crystal, case, functional, remark, initial-state O 1s binding-energy shift (relative to its element's mean in the defect-free film) [eV], initial-state O 1s binding-energy shift (relative to the same atom without the defect) [eV]
low-density a-InGaZnO4 model with ρ = 5.24 g·cm⁻³, "O atom (bonded to 1 In and 2 Ga; 3.15 Å from the defect) at interstitial H (charge +1; as a hydroxyl; nearest metals Ga at 2.4 Å, Zn at 2.4 Å, In at 3.1 Å, Ga at 3.3 Å and Ga at 3.3 Å)", r2SCAN meta-GGA, "not checked against measurements; a learned potential made the glass; without the cell's charged background, about 0.2 eV higher per unit of positive charge; with the core hole its sign may differ", 0.10, -0.37